Calculated properties

## Sn2Au(001) surface (I4/mmm), 12.9 Å film
WC results
remark: doubtful: it includes the strain energy of another functional's geometry
surface energy per unit area: 0.34 J/m²

## InAlSb2 (P3m1), (11-20) surface, 8.9 Å film
SevenNet-l3i5 (machine-learned potential) results
surface energy per unit area: 0.34 J/m²

## GaLiS2(10-10) surface (P-3m1), 9.2 Å film
PET-OMAD-S (machine-learned potential) results
surface energy per unit area: 0.45 J/m²

## RuCoNi (P21/m), (100) surface, 8.7 Å film
r²SCAN+rVV10 results
remark: doubtful: it includes the strain energy of another functional's geometry
surface energy per unit area: 2.98 J/m²

## ordered Sn0.5Ge0.5O2(100) surface (Cmmm), 9.7 Å film
DFT-PBE results
remark: doubtful: it includes the strain energy of another functional's geometry
surface energy per unit area: 1.06 J/m²

## SnBa2(010) surface (Pnma), 5.5 Å film
MACE-MPA-0 (machine-learned potential) results
surface energy per unit area: 0.30 J/m²

## MoSi2-type Zr2Pd (I4/mmm), (100) surface, 8.3 Å film
DFT-r2SCAN results
remark: doubtful: it includes the strain energy of another functional's geometry
surface energy per unit area: 2.01 J/m²

## Zr4TaC5 (I4/mmm), (110) surface, 9.2 Å film
DFT-PBE results
remark: doubtful: it includes the strain energy of another functional's geometry
surface energy per unit area: 1.46 J/m²